Calculated properties

Task: estimate the DFT-PBE result for B2SbP in P-4m2.
Answer: mixing enthalpy with respect to F-43m BP and F-43m BSb 140.6 meV/atom

Task: estimate the PET-MAD-S 1.6 (machine-learned potential) result for B4Sb3P in P-43m.
Answer: mixing enthalpy with respect to F-43m BP and F-43m BSb 95.31 meV/atom